EtOH adsorbed on bare Cu(100), coverage 0.99 per nm², intact / rev-vdW-DF2 / minimum O-Cu distance between adsorbate O and surface Cu 2.20 Å